DFT results

formula & symmetry & case & theory & mean atomic volume [Å³ per atom] \\
\hline
monoclinic Mg₃SSeTe & Cm, monoclinic & - & DFT-HSE06 & 27 \\
orthorhombic Ag₂HgGeS₂Te₂ & Fmm2, orthorhombic & - & BEEF-vdW & 30 \\
tetragonal BaIrRhB₂ & I4̄m2, tetragonal & - & LAK & 18 \\
orthorhombic HfMo & Cmm2, orthorhombic & - & DFT-PBEsol & 18 \\
orthorhombic V₃Cr & Immm, orthorhombic & - & MACE-MPA-0 (machine-learned potential) & 13 \\
tetragonal ordered Sn₀.₃₇₅Ge₀.₆₂₅ & P4̄m2, tetragonal & under biaxial strain of +1.5% in the (110) plane & DFT-PBEsol & 28 \\
YHfN2 & R-3m & - & PET-OMAD-S (machine-learned potential) & 13 \\
tetragonal ordered Mg₀.₈Cd₀.₂S & I4̄m2, tetragonal & - & DFT-PBEsol & 23 \\